| Formula | Space group | System | Theory | Remark | Result |
|---|---|---|---|---|---|
| α-quartz silica | P3_221 | silicon-site vacancy, net magnetization 0 μB (q = 0), 1 μB (q = -1), metastable geometry for q = 0 | DD-r2SCAN | may be a broken-symmetry spin state; one charge is never the lowest (negative U); one vibration describes it poorly; such values missed their lab check | Huang Rhys factor (charge 0, from the geometry of charge -1) 120; effective phonon energy (charge 0, along the 0/-1 configuration coordinate) 18 meV; Huang Rhys factor (charge -1, from the geometry of charge 0) 62; effective phonon energy (charge -1, along the 0/-1 configuration coordinate) 25 meV; emission width at 0 K (hole capture at charge -1) 0.56 eV |
| monoclinic hafnium oxide | - | complex of hydrogen at an interstitial site and a scandium-on-hafnium substitution, total magnetic moment 1 μB for q = -1 and 0 μB for q = -2 | HISS | one charge is never the lowest (negative U); the pair isn't bound at some charges; one vibration describes it poorly; such values missed their lab check | Huang Rhys factor (charge -1, from the geometry of charge -2) 20; effective phonon energy (charge -1, along the -1/-2 configuration coordinate) 102 meV; Huang Rhys factor (charge -2, from the geometry of charge -1) 62; effective phonon energy (charge -2, along the -1/-2 configuration coordinate) 55 meV |
| zircon-type hafnium silicate | - | hafnium-site vacancy, total magnetic moment 0 μB for q = 0 and 1 μB for q = -1 | DD-r2SCAN | a lower electronic state was found; one charge is never the lowest (negative U); one vibration describes it poorly; such values missed their lab check | Huang Rhys factor (charge 0, from the geometry of charge -1) 33; effective phonon energy (charge 0, along the 0/-1 configuration coordinate) 98 meV; Huang Rhys factor (charge -1, from the geometry of charge 0) 150; effective phonon energy (charge -1, along the 0/-1 configuration coordinate) 32 meV |
| c-silicon | - | complex of the vacancy and a substitutional tellurium dopant, total magnetic moment 1 μB for q = -1 and 0 μB for q = -2 | HSE06 hybrid DFT | it has rearranged away from the named sites; one vibration describes it poorly; such values missed their lab check | Huang Rhys factor (charge -1, from the geometry of charge -2) 39; effective phonon energy (charge -1, along the -1/-2 configuration coordinate) 8 meV; Huang Rhys factor (charge -2, from the geometry of charge -1) 45; effective phonon energy (charge -2, along the -1/-2 configuration coordinate) 6 meV; emission width at 0 K (hole capture at charge -2) 0.03 eV |
| zincblende gallium phosphide | - | complex of a zinc-on-gallium substitution and an oxygen-on-phosphorus substitution, total magnetic moment 1 μB for q = -1 and 0 μB for q = -2 | r2SCAN meta-GGA | one charge is never the lowest (negative U); the pair isn't bound at some charges; one vibration describes it poorly; such values missed their lab check | Huang Rhys factor (charge -1, from the geometry of charge -2) 67; effective phonon energy (charge -1, along the -1/-2 configuration coordinate) 16 meV; Huang Rhys factor (charge -2, from the geometry of charge -1) 19; effective phonon energy (charge -2, along the -1/-2 configuration coordinate) 19 meV; emission width at 0 K (hole capture at charge -2) 0.18 eV |
| wurtzite gallium nitride | - | gallium-on-nitrogen antisite, net magnetization 1 μB (q = +3), 2 μB (q = +2), metastable geometry for q = +2 | HISS | one charge is never the lowest (negative U); one vibration describes it poorly; such values missed their lab check | Huang Rhys factor (charge +3, from the geometry of charge +2) 39; effective phonon energy (charge +3, along the +3/+2 configuration coordinate) 22 meV; Huang Rhys factor (charge +2, from the geometry of charge +3) 93; effective phonon energy (charge +2, along the +3/+2 configuration coordinate) 16 meV; emission width at 0 K (electron capture at charge +3) 0.36 eV |
| InGaZnO4 (IGZO) | P2/m | selenium-on-oxygen substitution, ordered cation arrangement, at the O site with 1 Ga and 3 In nearest neighbours, mean distance 2.15 Å, net magnetization 1 μB in charge state +3 and 0 μB in charge state +2, metastable structure in charge state +2 | HISS | it has rearranged away from the named sites; one charge is never the lowest (negative U); an unsure charge correction; one vibration describes it poorly; such values missed their lab check | Huang Rhys factor (charge +3, from the geometry of charge +2) 55; effective phonon energy (charge +3, along the +3/+2 configuration coordinate) 16 meV; Huang Rhys factor (charge +2, from the geometry of charge +3) 97; effective phonon energy (charge +2, along the +3/+2 configuration coordinate) 18 meV; emission width at 0 K (electron capture at charge +3) 0.44 eV |
| beta-silicon nitride | - | complex of hydrogen at an interstitial site and a boron-on-silicon substitution, net magnetization 0 μB (q = 0), 1 μB (q = -1), metastable geometry for q = -1 | r2SCAN meta-GGA | it has rearranged away from the named sites; one charge is never the lowest (negative U); one vibration describes it poorly; such values missed their lab check | Huang Rhys factor (charge 0, from the geometry of charge -1) 14; effective phonon energy (charge 0, along the 0/-1 configuration coordinate) 102 meV; effective phonon energy (charge -1, along the 0/-1 configuration coordinate) 111 meV; emission width at 0 K (hole capture at charge -1) 0.62 eV |